First-principles data

compound  theory  remark  result
Sb on S's site in free-standing monolayer 2H-WS2  rev-vdW-DF2  a lower bound, as the guest's own compounds aren't counted; not checked against measurements  E_form (neutral, W-rich, solid Sb reservoir) 1.50 eV; E_form (neutral, S-rich, solid Sb reservoir) 2.75 eV
Co substitutional at the Mo site of freestanding single-layer 2H-MoS2  r2SCAN+rVV10  not checked against measurements  ΔH_f(q = 0) vs hcp Co and bcc Mo 4.21 eV
vanadium–vacancy pair, with V substituting for W and the vacancy on the Se sublattice, in free-standing single-layer 2H-WSe2  HSE06  a hybrid suits the metal reservoir poorly; a lower bound, as the guest's own compounds aren't counted; not checked against measurements  formation energy of the neutral defect under W-rich conditions, with μ_V referenced to bcc V 1.63 eV; formation energy of the neutral defect under Se-rich conditions, with μ_V referenced to bcc V 0.66 eV